compound, symmetry, system, theory, remark, result
Ta3Zn, Pm-3n, on the lattice of Ta3Au, PBEsol, doubtful, DOS within ~0.2 eV of EF 1.359 states/eV per atom
tetragonal yttrium manganese nickel phosphide Y2MnNi4P3, "P-4m2, no. 115", -, MS1, -, DOS within ~0.2 eV of EF 0.551 states/eV per atom; spin polarization near the Fermi level -1.70 %; maximum atom-resolved spin moment 3.470 μ_B
orthorhombic intermetallic ZrRhPdCu, "Pmmm, no. 47", -, r2SCAN, -, "DOS within ~0.2 eV of EF 0.207 states/eV per atom; mean magnitude of the group velocity on the Fermi surface 4.019 10⁵ m/s; GH 83.74 GPa; Young's modulus (Voigt–Reuss–Hill average) 218.4 GPa; ν (Hill average) 0.304; speed of sound (longitudinal, polycrystalline) 5.453 km s⁻¹"
WAu5, P-62m, +2.4% biaxial strain in the (0001) plane, PBEsol, -, DOS within ~0.2 eV of EF 0.542 states/eV per atom; half-trace of the in-plane stress tensor (compression negative) 6.401 GPa